DFT results

bcc Sn in Im-3m | r²SCAN+SOC (remark: doubtful: it includes the strain energy of another functional's geometry) | total energy with respect to the diamond structure: 241.4 meV atom⁻¹
Pb3ZrTiRuO9 in Amm2 | r²SCAN+rVV10 | average volume per atom: 13.0 Å^3/atom
U2Ir2In in P4/mbm | rev-vdW-DF2+SOC | magnetic moment per atom: 0.17 Bohr magnetons per atom
Ta2W2Ir in I4/mmm | HSE06 | lowest zone-centre optic mode frequency (negative when imaginary): 99.01 cm⁻¹
VSn2Se6 in C2/m, +1% [010] uniaxial strain | rev-vdW-DF2 | DOS near EF (about ±0.2 eV): 0.557 states/eV per atom | spin polarisation near the Fermi level: 48.28 % | max. atomic spin moment ms: 0.886 Bohr magnetons | strain energy: 0.488 meV atom⁻¹ | σ_uniaxial (tensile > 0): 0.624 GPa
MoInO4 in P-3m1 | PET-OMat-S (machine-learned potential) | average volume per atom: 19.0 Å^3/atom
SeTe in C2/m, under biaxial strain of -1% in the (001) plane | r²SCAN+D3(BJ) | average volume per atom: 30.1 Å^3/atom
C20H14N4 in P-1, at a pressure of 1.5 GPa | GW (G0W0 from r²SCAN) | calculated direct band gap: 3.721 eV